Calculated properties

RPBE//rev-vdW-DF2 predicts that the reaction Rh(hfac)(CO)2* → Rh(hfac)(CO)* + CO* on Rh(111) precovered with 0.6 hfac per nm² (1.57 nm² cell, hfac: hexafluoroacetylacetonate) has a transition-state energy relative to the adsorbed reactant of 0.08 eV, a transition-state energy referenced to the vapour-phase reactant of 0.14 eV and a ΔETS relative to the clean surface (gas-phase reference for both) of 0.28 eV. optB88-vdW//rev-vdW-DF2 predicts that the reaction Ru(cymene)(tmm)* → Ru(CH2C(CH)CH2)(cymene)* + H* on Ru(0001) precovered with 5.0 O per nm² (1.59 nm² cell, cymene: p-cymene, tmm: trimethylenemethane) (remark: the same calculation in rev-vdW-DF2 missed its lab check on clean surfaces' barriers; the barrier may be too low, as DFT didn't follow the whole path) has a transition-state energy relative to the adsorbed reactant of 0.66 eV. RPBE//rev-vdW-DF2 gives the elementary step AlH₃(N(CH₃)₃)(ads) → AlH₂(N(CH₃)₃)(ads) + H(ads) on Mo(110) bearing a Cl precoverage of 8.0 nm⁻² (surface cell area 1.12 nm²) (remark: the layer rearranges into a higher form than its reference, and a lower one may exist; it may split as it lands; the barrier may be too high, as the path starts above the reactants' lowest state; the saddle has no imaginary mode on a rigid slab) a transition-state energy relative to the adsorbed reactant of 0.42 eV. RPBE//rev-vdW-DF2 gives the reaction Ir(MeCp)(chd)* → Ir(cyclo[C(CH2)CHCHCHCH])(chd)* + H* on Ir(211) precovered with 5.5 H per nm² (1.82 nm² cell, chd: 1,3-cyclohexadiene) (remark: an adsorbate's ring lies on the surface, and has nearly left its metal) a transition-state energy relative to the adsorbed reactant of 0.76 eV. RPBE//rev-vdW-DF2 predicts that the elementary step SiH₃N(CH₃)₂* → SiH₂N(CH₃)₂* + H* on the Si termination of CoSi₂(111) at 9.0 nm⁻² Cl precoverage (surface cell area 1.12 nm²) (remark: the surface itself rearranges; the layer rearranges into a higher form than its reference, and a lower one may exist; may include a further rebuilding of the surface; the reactant is unbound in this method, so this means little) has a transition-state energy relative to the adsorbed reactant of 1.95 eV.